| Crystal | Case | Functional | Remark | Equilibrium trap charge state with EF at Ev of a-InGaZnO4 [e] | Most stable charge state when EF lies at the CBM of a-InGaZnO4 [e] |
|---|---|---|---|---|---|
| O-vacancy defect near the interface of an amorphous Al2O3 film on amorphous InGaZnO4 | 2.4 Å into the amorphous InGaZnO4 from interface 1 | HISS | one site in one model; shallow levels aren't counted; a nearby site is lower; a lower state of another sort isn't counted; a lower structure may be missing | 2 | 0.00 |
| an O vacancy near the interface of amorphous SiO2 on amorphous InGaZnO4 (model 2) | 1.3 Å into the amorphous InGaZnO4 from interface 2, at a site bonded to 2 In + 1 Zn | HISS | one site in one model; shallow levels aren't counted; a lower structure may be missing | 2 | 0.00 |